DFT results

Task: estimate the r2SCAN+SOC result for CaLaPdAu (space group F4̄3m, No. 216).
Answer: volume 24.2 Å³/atom

Task: estimate the r2SCAN+D3(BJ)-ATM result for Sc₂ZrO (space group Cmmm, No. 65).
Answer: volume 17.4 Å³/atom

Q: What does DFT-PBEsol give for MoW₆Al (space group C2/m, No. 12)?
A: The volume is 15.5 Å³/atom.

Q: What does r2SCAN+rVV10 give for BaPd₂Al₅ (space group Immm, No. 71)?
A: The volume is 19.6 Å³/atom.